Computed values

Formula  Method  Shortest P–Ru bond length between adsorbate and surface [Å]  Fluorine–phosphorus bond length in the adsorbate [Å]
PF3 on Al/Ru-terminated RuAl(110)  rev-vdW-DF2  2.19  1.59